* cubic Cs2VBr6 (space group Fm-3m), vanadium-site antimony (Sb_V), on 1 of 4 sublattice sites: N12-SX total spin magnetic moment of the cell 4 μ_B, largest on-site spin moment 1.270 μ_B
* KRbCdSiS4 (space group I222): mBJ effective mass of electrons 0.49 m₀
* monoclinic Pb2CoTeO6 (space group C2/m), neutral vacancy on the lead sublattice (V_Pb), calculated in a cell of 30 atoms: MVS total spin magnetic moment of the cell 11 μ_B, largest on-site spin moment 3.027 μ_B
* rhombohedral YTaN2 (space group R-3m), nitrogen-site oxygen (O_N), on 1 of 14 sublattice sites: LDA electronic DOS in a window of about ±0.4 eV centered on the Fermi energy 0.339 states/eV per atom
* tetragonal Zr5Te4 (space group I4/m), tellurium-site nitrogen (N_Te), on 1 of 12 sublattice sites: HSE06 electronic DOS in a window of about ±0.4 eV centered on the Fermi energy 0.486 states/eV per atom
* monoclinic La3Pt4ZnCd3 (space group Cm): vdW-DF-cx electronic DOS in a window of about ±0.4 eV centered on the Fermi energy 0.542 states/eV per atom
* tetragonal LaY2AlC (space group P4/mmm), neutral vacancy on the lanthanum sublattice (V_La), 40-atom cell, μ_i = μ_i(pure element): PET-OMat-S (machine-learned potential) defect formation energy 2.86 eV
* (001) tetragonal LaPd4Sn2 surface (space group P4_2/mnm), d_slab = 8.5 Å: PBEsol electronic DOS in a window of about ±0.2 eV centered on the Fermi energy 0.675 states/eV per atom
* tetragonal Ca5Zn4Ge (space group P4/mmm): r²SCAN mean atomic volume 24.1 A^3/atom
* Ag2HgSiOTe3 (space group Cm): HSE06 lattice parameter a 9.393 Å, b-axis lattice constant 8.569 Å, lattice parameter c 7.160 Å, ρ_calc 6.080 g/cm3, nearest-neighbor distance averaged over all atoms 2.292 Å, β (conventional cell) 126.9 °
* rhombohedral BaCaCuAl (space group R3m), neutral vacancy on the copper sublattice (V_Cu), 28-atom cell, μ_i = μ_i(pure element): PBEsol defect formation energy 0.93 eV
* NiCuAl2 (space group Cm), neutral Al vacancy (next to 9 Al and 3 Ni), 36-atom cell: PBEsol electronic DOS in a window of about ±0.4 eV centered on the Fermi energy 0.553 states/eV per atom
* hexagonal TiMoCN (space group P6_3mc), neutral molybdenum on the titanium site (Mo_Ti), calculated in a cell of 32 atoms: LDA electronic DOS in a window of about ±0.4 eV centered on the Fermi energy 0.687 states/eV per atom, total spin magnetic moment of the cell 0.000 μ_B, largest on-site spin moment 0.000 μ_B
* (100) tetragonal Fe7Ir surface (space group I4/mmm), d_slab = 8.0 Å: r²SCAN (remark: doubtful) spin polarization ratio near the Fermi energy -70.60 %
* trigonal Ti2TaRu6Al3 (space group P-3m1): r²SCAN lattice parameter a 4.304 Å, lattice parameter c 10.54 Å
* tetragonal Sc12InAl3 (space group P4/mmm): r²SCAN lattice parameter a 4.454 Å, lattice parameter c 17.80 Å
* Ca3Ir2Zn3 (space group Cmcm), (001) surface, 22.2 Å film: r2SCAN+SOC electron work function 3.85 eV
* (001) orthorhombic BaCuSnSb surface (space group Cmcm), d_slab = 12.0 Å: HSE06 computed E_g 0.00 eV
* Rh2Ga5 (space group P-1), neutral Rh vacancy, 28-atom cell: WC electronic DOS in a window of about ±0.4 eV centered on the Fermi energy 0.269 states/eV per atom
* orthorhombic CaMn2NAs (space group Cmcm), neutral arsenic on the nitrogen site (As_N), 30-atom cell, μ_i = μ_i(pure element): r2SCAN+rVV10 (remark: doubtful: it includes the strain energy of another functional's geometry) defect formation energy 1.34 eV
* trigonal Ba2Ag (space group P-3m1): HSE06 electronic DOS in a window of about ±0.2 eV centered on the Fermi energy 0.961 states/eV per atom
* trigonal Ba3SrNb2O9 (space group P-3m1): PBE0 computed largest E_g near the Fermi energy 5.325 eV, computed gap between the highest occupied and lowest unoccupied levels 5.325 eV
* orthorhombic UFe2B6 (space group Immm), iron-site nickel (Ni_Fe), dopant: Ni, 25%: PBEsol lattice parameter a 3.088 Å, b-axis lattice constant 6.053 Å, lattice parameter c 8.184 Å, ⟨d_NN⟩ (dopant site, 10-fold coordination) 2.150 Å, relative change in mean atomic volume 0.527 %
* (101) tetragonal Sr2La4Sn3O2 surface (space group I4/mmm), d_slab = 9.7 Å: r²SCAN nearest-neighbor distance averaged over all atoms 2.718 Å, height difference between the highest and lowest nuclei in the film 8.686 Å, closest atom–atom distance 2.442 Å